First-principles data

- SrCaMnSe3 [Cmcm]: r²SCAN+rVV10 n-type DOS effective mass 0.64 mₑ, effective density of states at the conduction band edge at 300 K 1.3e+19 per cm³, splitting between the lowest CB and the next like-spin CB 0.32 eV, valence-band hole effective mass 3.4 mₑ, effective hole mass for density of states calculations 6.8 mₑ, NV (300 K) 4.5e+20 per cm³